First-principles data

1. ordered Hf0.5Ti0.5GeO4 (space group P2/c), 2/2 superlattice: MS2 hole eff. mass (directional harmonic avg.) 3.078 m0